First-principles data

Si<sub>32</sub>C<sub>16</sub>O<sub>48</sub>H<sub>32</sub> model of organosilicate glass (SiCOH) in which one bridge in four is CH<sub>2</sub>, one Ar atom by r²SCAN+rVV10 (remark: not checked against measurements; the glass is a bond-switching model) => ΔE<sub>sol</sub> (free gas → lowest-energy site, negative if exothermic, median over 5 cells) -0.23 eV, solution energy E<sub>sol</sub> including ZPE at the lowest-energy site (vs. the free gas, negative = bound, median of 5 cells) -0.23 eV
Pca2_1-phase HfO<sub>2</sub>(001) slab between two TaN(001) contacts held at the same potential, t<sub>FE</sub> = 8 cation layers, B1-TaN strained to the FE lattice, abrupt monodomain model, P vs. cubic fluorite by LDA on r²SCAN+rVV10 geometries (remark: the same calculation in HSE06 missed its lab check; the electrode is strained by up to 6.4%; an electrode reconstructed) => electron barrier height for polarization directed away from the interface 1.52 eV, Φ<sub>n</sub> (P pointing toward the interface) 0.84 eV, p-type SBH (polarization away from the interface) 2.74 eV, depth of the valence-band maximum below the electrode Fermi level (P toward the interface) 3.42 eV
wurtzite AlN with Mg on 16.7% of the cation sites and Zr on 16.7% of the cation sites, (0001) film at 0% biaxial strain, one quasi-random Al32Mg8Zr8N48 cell by r²SCAN+rVV10 (remark: not checked against measurements) => open-circuit longitudinal sound velocity along the c axis 8.72 km/s
gaseous IrHF3, name: trifluorohydridoiridium by ωB97M-V//ωB97X-D3(BJ) => electronic energy of the quartet relative to the doublet 0.23 eV
hexagonal La2O3 (P-3m1), vacancy of O next to a vacancy of O, charge -3, spin 3/2, on the O site with 4 La at a mean 2.39 Å and the O site with 4 La at a mean 2.39 Å, about C2h symmetry, nucleus: La with 5 O at 2.40 to 2.90 Å, with the most spin, mean of 2 alike by PBEsol on HSE06 geometries (remark: the ground state is unsure) => ∫(ρ↑ − ρ↓) dV over the atom's Voronoi cell 0.486 electrons
MnP-type NiSi (Pnma), S on Ni's site by RPBE (remark: not checked against measurements) => lowest principal value of the force dipole tensor (positive when it dilates the crystal) 9.0 eV, intermediate principal elastic dipole component (sign convention: positive = expansive) 12.0 eV, P<sub>1</sub> (elastic dipole principal values ordered P<sub>1</sub> ≥ P<sub>2</sub> ≥ P<sub>3</sub>, positive for dilatation of the crystal) 12.4 eV
one Ta atom on free-standing pristine monolayer 1H-MoS2 by r²SCAN+rVV10 (remark: this method missed its lab check; a lower state that displaces an atom of the sheet isn't counted) => binding energy at the global-minimum site with respect to the free atom, positive if bound 3.36 eV, energy relative to bulk Ta at its deepest site 4.95 eV
CoSi<sub>2</sub>(111) (bare, Si-Co-Si termination), surface Si atom (bonded to 4 Co and 2 Si, and to O of the adsorbate; 1.3 Å below the adsorbate-free surface's top heavy atom; one of 2 alike) beside reacted O2 (split into 2 × O (on Si)), adsorbed at a surface density of 0.91 × 10¹⁴ per cm² by r²SCAN on r²SCAN+rVV10 geometries (remark: other products may be lower) => ground-state partial charge on Si from Bader analysis 1.18 e, net Bader charge of the core-ionized silicon atom, core-hole charge included 0.38 e